First-principles data

When a Zr dopant on a Fe site (next to 4 Fe and 4 Si) in gupeiite (triiron silicide) (1 in 24) is calculated with r2SCAN, the unit-cell parameter a is 5.707 Å, the mean distance between the dopant and its 8 nearest neighbours is 2.633 Å and the lattice volume change on a per-atom basis is 4.647 %.

We ran PET-OMat-S (machine-learned potential) on a P dopant on a Te site (next to 3 Cr and 1 Mn) in Cr3Mn3Te8 (R-3m) (1 in 16) and found that its substitutional energy is 0.6 eV.

When NiCu4Al2 (Cm) is calculated with HSE06 (remark: doubtful: it includes the strain energy of another functional's geometry), the enthalpy of formation is -0.2 eV/atom.

We ran r²SCAN+SOC on the (10-10) face of BaRh2In (R-3m) (4.0 Å film) and found that its average DOS within approximately ±0.2 eV of the Fermi level is 0.572 states/eV per atom.

When the (010) face of ScTa2Ru (Immm) (6.7 Å film) is calculated with r²SCAN+SOC (remark: doubtful: it includes the strain energy of another functional's geometry), the surface energy is 2.3 J m-2.

We ran MACE-MPA-0 (machine-learned potential) on Co4NiIn5 (P4/mmm) and found that its bulk elastic modulus is 124 GPa.

We ran r²SCAN+SOC on Co3Pt5 (P4/mmm) and found that its average DOS within approximately ±0.2 eV of the Fermi level is 0.783 states/eV per atom, its maximum local spin moment is 2.168 μ_B and its largest single-atom μ_orb (magnitude) is 0.083 μ_B.

We ran HSE03 on neutral antisite Pd on the Ag sublattice in La2Pd3AgP4 (P-4m2) (40-atom cell) and found that its average DOS within approximately ±0.4 eV of the Fermi level is 0.273 states/eV per atom.

We ran LDA on neutral antisite Ni on the Al sublattice (next to 6 Al, 2 Co, 2 Ir and 4 Ni) in IrCoNi4Al6 (I4mm) (24-atom cell) and found that its average DOS within approximately ±0.4 eV of the Fermi level is 0.592 states/eV per atom.

We ran r²SCAN+SOC on a neutral vacant Mo site in ordered NbW1.5Mo0.5C3 (Pmm2) (48-atom cell) and found that its average DOS within approximately ±0.4 eV of the Fermi level is 0.387 states/eV per atom.

When Hg substituting for Na (6-fold site) in Na5LaW4O16 (I41/a) (1 in 10) is calculated with HSE06, the calculated width of the largest electronic gap close to EF is 2.783 eV, the calculated ε(lowest unoccupied) − ε(highest occupied) is 1.318 eV, the net spin magnetization integrated over the cell is 1 μ_B and the maximum local spin moment is 0.313 μ_B.

We ran PBEsol on BaNbRhAs2 (I-4m2) and found that its enthalpy of formation is -0.8 eV/atom.

We ran vdW-DF3-opt2 on Sb substituting for Se (site 4 of 7) in Pb6Sn2Se7Te (Pm) (1 in 14) (remark: doubtful: it includes the strain energy of another functional's geometry) and found that its substitutional energy is 1.6 eV.

We ran PBEsol on a Ca dopant on a Sr site (next to 12 Rh and 6 Zn) in Sr2Rh5Zn5 (Pmmm) (1 in 4) and found that its substitutional energy is -0.1 eV.

We ran MS-PBEl on a neutral Se vacancy (site 1 of 2) in NbWS3Se (P3m1) (48-atom cell) (remark: doubtful: the cells may differ in a second way, such as a distortion that only some of them made, so their differences needn't come from the stated change) and found that its average DOS within approximately ±0.4 eV of the Fermi level is 0.400 states/eV per atom.

When the (11-20) face of La3N2S (P-3m1) (9.5 Å film) is calculated with r2SCAN, the average DOS within approximately ±0.2 eV of the Fermi level is 0.371 states/eV per atom.